DFT results

## gaseous MoCpMe(CO)3, name: tricarbonyl(cyclopentadienyl)(methyl)molybdenum
ωB97M-V//ωB97X-D3(BJ) results
Mo 4d character of the excess-electron orbital in the rearranged anion: 53 %
C 2p character of the excess-electron orbital in the rearranged anion: 27 %
O 2p character of the excess-electron orbital in the rearranged anion: 13 %
r.m.s. radius of the captured electron's orbital in the anion after structural rearrangement: 1.8 Å